Simulation summary

* aqueous reaction of H$_3$PO$_4$ with Si(NH$_2$)$_2$(OH)–NHSiH$_3$ (a molecular model of silicon nitride) to cleave the Si–N linkage, 1 further explicit water, etchant at 1 mol/L, associative path: ωB97M-V/SMD//B3LYP-D4 (remark: this method missed its lab check; no saddle was found, so a constrained structure stands in for it) relative electronic energy of TS4 (Si–N bond breaking, separated reactants set to zero) -100.9 kJ/mol
* Ge-Ge bond rupture of Ge(OH)-Ge under attack by HF$_2$⁻ in aqueous solution, at a corner of a ten-atom cage of germanium with H caps, as on a (111) face (cluster model), explicit solvation by 3 further H2O, 1 mol dm⁻³ etchant, by an associative mechanism: ωB97M-V/SMD//B3LYP-D4 (remark: this method missed its lab check) electronic energy of TS4 (H transfer) relative to the separated reactants 78.4 kJ/mol, ΔE$_{elec}$ of the product complex vs. separated reactants -36.1 kJ/mol